We ran optB88-vdW on WMoS2Se2 (space group P3m1) (-1% biaxial strain in the (0001) plane) and found that its harmonic average of the effective mass of holes over crystal directions is 0.825 m_e.